Calculated properties

B3LYP-D4/C-PCM with 12 explicit outer waters run on [Ru(C2H4NO2)2(H2O)2]⁰(aq), octahedral, singlet, ligand bound by 2 amine N and 2 carboxyl O; ligand, in any protonation state: glycinate finished: average Ru–O(carboxyl) bond length = 2.107 Å, dav(Ru–N_amine) = 2.104 Å, d_avg(Ru–OH₂) = 2.188 Å, number of hydrogen bonds accepted from the solute by outer-shell water molecules = 7, number of hydrogen bonds accepted from outer-sphere water molecules = 7